| formula | symmetry | system | theory | remark | result |
|---|---|---|---|---|---|
| tetragonal triiron boride | I$\bar{4}$ | - | r²SCAN | - | formation energy -0.15 eV/atom |
| AgMg2AlS4 | Pmn21 | - | r2SCAN+rVV10 | - | shear modulus 20 GPa; Young's modulus 55 GPa |
| Mg2HgSe3 | Cc | - | Boltzmann equation in r2SCAN | - | mean width of the phonons, as a share of their frequency, at 300 K by the Boltzmann equation in r2SCAN 2.74 %; mean lattice thermal conductivity in r2SCAN at 300 K 1.35 W/(m K) |
| ordered Mg$_{0.2}$Zn$_{0.8}$Se | P3m1 | - | r²SCAN | - | bulk modulus 61 GPa |
| Ba$_{3}$HfNb$_{4}$O$_{15}$ | P4bm | - | r2SCANh | - | volume 14.1 Å³/atom |
| MgRb$_{2}$Te$_{2}$ | Ibam | (110) facet | r2SCAN+rVV10 | - | surface energy 0.27 J/m2 |
| Be$_{2}$CuGaTe$_{4}$ | I$\bar{4}$2m | - | r2SCAN's bands fitted to HSE06's (with spin-orbit coupling) | - | band gap of the bands used, in HSE06 with spin-orbit coupling 1.37 eV |
| In$_{6}$Pb | R$\bar{3}$ | - | r²SCAN | - | magnetic moment 0.00 μB/atom |
| As$_{7}$Lu$_{2}$Ni$_{12}$ | P$\bar{6}$ | - | r²SCAN | - | volume 13.3 Å³/atom |
| perovskite FeMn$_{2}$O$_{6}$Sb | - | - | Boltzmann equation in r2SCAN+U | without scattering by spins | ratio of the best direction's lattice thermal conductivity to the worst's at 300 K by the Boltzmann equation in r2SCAN+U 1.12; lattice thermal conductivity in its worst direction at 300 K by the Boltzmann equation in r2SCAN+U 3.22 W/(m K); mean lattice thermal conductivity at 300 K by the Boltzmann equation in r2SCAN+U 3.43 W/(m K) |
| LiNSr | P4$_{2}$/mmc | - | r²SCAN | - | field gradient Vzz at N -1.66 10²¹ V/m²; asymmetry η of the gradient at N 0.39; quadrupole coupling of ¹⁴N 0.820 MHz |
| Sr4Ti5Si4O22 | C2/m | temperature: 300, mass of: Sr, mass: 40.0 | Boltzmann equation in r2SCAN, with Sr's mass set to 40 | - | mean lattice thermal conductivity at 300 K by the Boltzmann equation in r2SCAN, with one element's mass changed 4.77 W/(m K); lattice thermal conductivity in its best direction at 300 K by the Boltzmann equation in r2SCAN, with one element's mass changed 6.39 W/(m K); lattice thermal conductivity in its worst direction at 300 K by the Boltzmann equation in r2SCAN, with one element's mass changed 3.59 W/(m K); ratio of the best direction's lattice thermal conductivity to the worst's at 300 K by the Boltzmann equation in r2SCAN, with one element's mass changed 1.78; mean lattice thermal conductivity with one isotope of each element at 300 K by the Boltzmann equation in r2SCAN, with one element's mass changed 4.78 W/(m K); mean width of the phonons, as a share of their frequency, at 300 K by the Boltzmann equation in r2SCAN, with one element's mass changed 2.27 % |
| Sc5ZrN4 | C2/m | - | Meep, on r2SCAN | - | wire-grid extinction ratio at 248 nm 27.1 dB; wire-grid transmittance at 248 nm 47 % |
| B$_{2}$N$_{3}$Nd$_{3}$ | Cmmm | - | r²SCAN | - | formation energy -1.34 eV/atom |
| BaNi$_{2}$P$_{2}$ | I4/mmm | - | r²SCAN | - | volume 18.4 Å³/atom |
| BLuPt$_{2}$ | P6$_{2}$22 | - | r²SCAN | - | magnetic moment 0.00 μB/atom |